At the rev-vdW-DF2 level, Pb2Sn4Se5Te (P3m1, trigonal) (remark: doubtful: it includes the strain energy of another functional's geometry) shows a ΔHf of -0.47 eV/atom.

At the r²SCAN+rVV10+SOC level, Ba3Pb2SnS6 (C2, monoclinic) shows a ΔHf of -1.52 eV/atom.

At the mBEEF level, CsAgMgTe2 (I-4m2, tetragonal) shows a ΔHf of -0.94 eV/atom.

According to optB88-vdW, SrAlGaS4 (I222, orthorhombic) has a ΔHf of -1.51 eV/atom.